r2SCAN on HSE06 geometries predicts that a native oxygen interstitial neighboring a hafnium atom occupying an indium lattice site (O_i–Hf_In) in cubic In2O3 (charge 0, spin 1/2, on the In site with 6 O at a mean 2.19 Å, about C1 symmetry, nucleus: In with 6 O at 2.10 to 2.23 Å, 2.1 Å from the atom with the most spin) (remark: this charge is never the stable one; the isotropic part lacks core polarization) has an isotropic hyperfine coupling constant a_iso for ¹¹⁵In of -60.4 MHz and an axial hyperfine parameter b for indium-115 (with A∥ = a + 2b) of -1.37 MHz.